Simulation summary

| Formula | Space group | Functional | Remark | Result | expt. |
|---|---|---|---|---|---|
| Mg3As2Cl12 | P3 | DFT-HSE06 | - | calculated band-gap energy 5.1 eV | - |
| NiBe5 | F-43m | DFT-PBE | - | crystal density 3.53 g cm⁻³; signed distance to the hull of all other phases (positive above) -19 meV/atom; atomization energy per atom 4.15 eV per atom; N(EF) 0.18 per eV per atom | - |
| Mn2VSbO6 | R-3 | r²SCAN+U | the magnetic order is undecided | magnetization M 0.0 μB per atom | - |
| (H3O)Rb2(HSO4)(SO4)·H2O | P1 | DFT-r2SCAN | - | crystal density 2.16 g cm⁻³; signed distance to the hull of all other phases (positive above) 29 meV/atom; atomization energy per atom 3.94 eV per atom | - |
| Ra2NiCoO6 | R-3m | DFT-r2SCAN | - | cell volume per atom 13 A^3/atom | - |
| LiMnPd3O5 | F222 | r²SCAN+U | - | cell volume per atom 12 A^3/atom | - |
| NaB2F7 | Cc | DFT-PBE | - | magnetization M 0.0 μB per atom | - |
| RbMo4O12 | C2/m | r²SCAN+rVV10 | - | crystal density 4.19 g cm⁻³; signed distance to the hull of all other phases (positive above) 10 meV/atom; atomization energy per atom 5.64 eV per atom; N(EF) 0.08 per eV per atom | - |
| FeNi | I41/amd | DFT-r2SCAN | - | crystal density 8.44 g cm⁻³; signed distance to the hull of all other phases (positive above) 47 meV/atom; atomization energy per atom 4.72 eV per atom; N(EF) 0.83 per eV per atom | FeNi (tetrataenite, P4/mmm): density 8.275 g/cm³ (calculated from cell) |
| Tl2MnPdCl6 | R32 | r²SCAN+U | - | calculated smallest direct gap 1.08 eV | - |
| Ni2Hf3Ta2O13 | Pmm2 | DFT-PBE | - | cell volume per atom 14 A^3/atom | - |
| K2P2S6 | Immm | r²SCAN+rVV10 | - | crystal density 2.19 g cm⁻³; atomization energy per atom 3.54 eV per atom | - |
| Ti4H5 | R-3m | DFT-r2SCAN | - | calculated band-gap energy 0.0 eV | - |
| Ti2Fe2H | Pmma | DFT-r2SCAN | - | maximum local moment m_max 2.07 μB; magnetisation μ0M 0.32 T; magnitude of the spin polarisation of the Fermi-level density of states 4 %; energetic preference for ferromagnetism over the lowest-lying alternative ordering 27 meV per magnetic atom | - |
| ScMn6Ga4Sn2 | P6/mmm | DFT-r2SCAN | - | ΔHf -0.2 eV per atom | - |
| LiFe2OCl5 | Cm | r²SCAN+U+rVV10 | - | ΔHf -1.3 eV per atom | - |
| CrNi7C | F-43m | DFT-PBE | - | cell volume per atom 11 A^3/atom | - |
| Mn6Rh5Pt5Zn4 | P4/m | DFT-PBE | - | maximum local moment m_max 3.47 μB; magnetisation μ0M 0.00 T; magnitude of the spin polarisation of the Fermi-level density of states 0.0 %; energetic preference for ferromagnetism over the lowest-lying alternative ordering -136 meV per magnetic atom | - |
| Cr3TiO4 | Cmmm | r²SCAN+U | - | crystal density 4.58 g cm⁻³; signed distance to the hull of all other phases (positive above) 196 meV/atom | - |
| Ba4O3F2 | C2/m | DFT-r2SCAN | - | cell volume per atom 23 A^3/atom | - |
| CuScP2Se6 | P-31c | DFT-r2SCAN | - | ΔHf -0.6 eV per atom | - |
| SrPbLuTaO6 | R3 | DFT-r2SCAN | - | magnetization M 0.0 μB per atom | - |
| sodium zinc antimonide | P4/nmm | DFT-HSE06 | - | calculated smallest direct gap 0.07 eV | - |
| RbAgSiP2 | Fmmm | DFT-r2SCAN | - | cell volume per atom 28 A^3/atom | - |